We ran DFT-r2SCAN on wurtzite-type GaN with calcium substituted on 4.17% and germanium on 4.17% of the cation sites (zero stress, one Ga$_{44}$Ca$_{2}$Ge$_{2}$N$_{48}$ special quasirandom structure (SQS)) (remark: the same calculation in r2SCAN+rVV10 missed its lab check) and found that its optical permittivity perpendicular to c is 5.43 and its optical permittivity along c is 5.58. We ran r2SCAN+rVV10 on wurtzite AlN with Ca on 25% of the cation sites and Sn on 25% of the cation sites (stress-free, one quasi-random Al24Ca12Sn12N48 cell) (remark: this method missed its lab check) and found that its optical permittivity perpendicular to c is 5.33 and its optical permittivity along c is 5.54.